At the hybrid DFT (HSE06) level, NaCd2GaO4 (I-42m) shows an effective mass of electrons of 0.27 m_e.

At the DFT-PBEsol level, FeZn₂H₆ (#225) shows an effective mass of electrons of 0.73 m_e.